Simulation summary

Within DFT-PBE, Li2MgO6Si2 (R-3, No. 148) is found to have an electron effective mass m* of 0.44 m0.

InGa2P3 (I-4m2) (-3.6% uniaxial strain along [100], other dimensions held) was studied in rVV10, where its electron effective mass m* equals 0.10 m0.

Within DFT-r2SCAN, ordered AlAs0.5Sb0.5 (P3m1, No. 156) ([0001] axis strained uniaxially by +2%) is found to have an electron effective mass m* of 0.11 m0.

In the lab, SiO2 (amorphous) shows an electron mass of 0.5 m_e (film, tunnelling effective mass, thermally grown thin oxide, Fowler-Nordheim tunnelling). Within DFT-PBEsol, beta-quartz silica (under biaxial strain of +2.4% in the (10-10) plane) is found to have an electron effective mass m* of 0.52 m0.

GeHfO8TiZr (I-4, No. 82) was studied in RPBE, where its electron effective mass m* equals 2.83 m0.

O5SnW (Pmn2_1, No. 31) was studied in WC, where its electron effective mass m* equals 0.60 m0.

O2Sc2Se (I4/mmm, No. 139) was studied in DFT-PBE, where its electron effective mass m* equals 3.03 m0.

Within DFT-r2SCAN, In3Al2Sb5 (C2) (on the lattice of Ga3Al2Sb5) is found to have an electron effective mass m* of 0.27 m0.

AlInO3 (R3, No. 146) was studied in PBE+D4, where its electron effective mass m* equals 0.26 m0.

Br2CdO2Zr (P4mm, No. 99) (fixed PbZrO2Br2 cell) was studied in GLLB-SC, where its electron effective mass m* equals 0.50 m0.

ordered W0.5Mo0.5SeTe (P-6m2, No. 187) (under biaxial strain of +1.2% in the (0001) plane) was studied in rev-vdW-DF2, where its electron effective mass m* equals 0.67 m0.

CuLi2O2Rb (I4mm, No. 107) was studied in AM05, where its electron effective mass m* equals 0.69 m0.

Within LDA (VWN), calcium zirconate (Pm-3m, No. 221) (fixed CaTiO3 cell) is found to have an electron effective mass m* of 0.44 m0.

ordered Ga0.75Al0.25P0.25As0.75 (Amm2, No. 38) ([010] axis strained uniaxially by -1.6%) was studied in DFT-PBE, where its electron effective mass m* equals 0.06 m0.

Ruddlesden-Popper strontium orthostannate (I4/mmm, No. 139) (under biaxial strain of -1.2% in the (100) plane) was studied in DFT-PBEsol, where its electron effective mass m* equals 0.36 m0.

Within DFT-PBE, ordered KCl0.5Br0.5 (P4mm, No. 99) is found to have an electron effective mass m* of 0.37 m0.